Computed values

Zn3CrN4 (Pmn2_1) by r2SCAN+DMFT at 600 K, paramagnetic => instantaneous on-site magnetic moment m_inst (DMFT) 1.735 μB, long-time μ_loc (DMFT) 0.00 μB, energy gap from paramagnetic DMFT 1.5 eV
BaZnOS (Cmcm), gap: HSE06, wavelength: 589, thickness: 500 by r2SCAN with independent particles and HSE06's gap => polarization anisotropy of the absorption onset 0.41 eV, absorption coefficient at 589 nm 0.00 per μm, maximum theoretical power conversion efficiency (PCE) of a solar absorber layer 500 nm thick 0.2 %, high-frequency dielectric constant ε∞ in the independent-particle approximation 4.57, νd 23.2
MgPdTe (F-43m) by the RPA on a second structure type (on r2SCAN's orbitals) => RPA relative energy of the ZrBeSi-type structure 288 meV atom⁻¹, abs(ΔE_RPA) vs. the ZrBeSi-type phase 288 meV atom⁻¹
SrFe2O4 (P2_1/c) by r2SCAN+U => m_net per magnetic atom (spins free to rotate) 0.00 μB
Mn2V3O8 (Pca2_1) by r2SCAN+U => heat of formation -2.34 eV atom⁻¹
Cd2Ge2As3P (C2) by r²SCAN => shear modulus μ 33 GPa, Young's modulus (Y) 84 GPa
AlSiCN (Pmc2_1) by r²SCAN => atomic volume 10.4 Å³/atom
Fe7Si2 (P-3m1) by r²SCAN => magnetic moment 1.83 Bohr magnetons per atom
ilmenite-type ZnMnO3 by derived from the RPA on the spins' coupling (on r2SCAN+U's orbitals) (remark: too small to rank the orders) => ΔE_RPA = E(FM) − E(lowest antiparallel order) -2 meV per magnetic atom
Ba5OS4 (R-3m) by diffusion Monte Carlo on cohesion (with LDA's fixed nodes, against r2SCAN) => diffusion Monte Carlo correction to the cohesive energy 0.02 eV atom⁻¹
face-centered cubic Ir, (331)-oriented surface by r²SCAN => work function φ 5.08 eV [observed: Ir (Fm-3m): work function 5.6 eV (approximate, effective work function of electrode)]
pyrite-type ZnSe2 by HSE06 => calculated E_gap 1.66 eV
Sc3Al5O12 (Ia-3d) by derived from DFT (r2SCAN) => band gap of the r2SCAN starting point for G0W0 4.53 eV
K2ZnSiTe4 (I-42m) by r2SCAN, harmonic => minimum optical phonon frequency at q = 0 (r2SCAN, imaginary given as negative) 55 1/cm, highest zone-centre mode frequency from r²SCAN, neglecting LO–TO splitting 353 1/cm, r2SCAN minimum phonon frequency ω_min over cell-doubling modes (< 0 if imaginary) 31 1/cm, frequency of the leading phonon instability in r²SCAN (negative, 0 if no mode is unstable) 0 1/cm, max. phonon freq. (r2SCAN) 369 1/cm, r2SCAN phonon frequency averaged over all modes 126 1/cm
VO(SeO3) (P2_1/c) by r2SCAN+DMFT on the frontier bands at 600 K => instantaneous local moment √⟨m_z²⟩ from DMFT for the frontier bands 1 μB
Ag2MgGeO4 (Pc) by HSE06 => calculated E_gap 2.16 eV